Computed values

RPBE gives SrCaRu2O6 (space group I-42m) a magnetic moment of 0.39 Bohr magnetons per atom.
GGA-PBEsol predicts that double perovskite Ba2CoMoO6 (biaxially strained by -1% in the (001) plane) has a magnetic moment of 0.30 Bohr magnetons per atom.
PBE+U predicts that Ag2CrF5 (space group C2/c) has a magnetic moment of 0.00 Bohr magnetons per atom.
GGA-PBE gives Ti5Mn2Co21 (space group P-3m1) a magnetic moment of 0.61 Bohr magnetons per atom.
DFT-LDA predicts that monoclinic MnSb2S4 (biaxially strained by +1.5% in the (001) plane) has a magnetic moment of 0.71 Bohr magnetons per atom.
GGA-PBE predicts that WNiAl2 (space group Fm-3m) (at the lattice parameters of NbNiAl2) has a magnetic moment of 0.01 Bohr magnetons per atom.
MS2 predicts that VO2 (space group Imma) has a magnetic moment of 0.33 Bohr magnetons per atom.
PBE+U gives CoTiVO4 (space group Imma) a magnetic moment of 0.00 Bohr magnetons per atom.